Computed values

According to DFT (PBEsol), KNi$_2$Sb$_2$P$_2$ (100) (Immm, no. 71) (film thickness 15.7 Å) has a WF of 3.93 eV.
At the r²SCAN+D3(BJ)+SOC level, a hafnium atom occupying a titanium lattice site (7-fold site) in Ti$_5$Se$_4$ (I4/m, no. 87) (1/15 substitution) shows an electronic density of states near the Fermi level (within about 0.4 eV) of 0.733 states/eV per atom.
At the mBEEF level, Ba4Li3AgHf2S10 (P1) (remark: doubtful: it includes the strain energy of another functional's geometry) shows a formation energy of -1.85 eV/atom.
According to DFT (PBEsol), a titanium atom occupying a zirconium lattice site in Zr$_2$PtSi$_2$ (C2/m, no. 12) (1/14 substitution) (remark: doubtful: it relaxed to a cell whose proportions differ from the given one's by over 8%) has a substitution energy of 0.70 eV.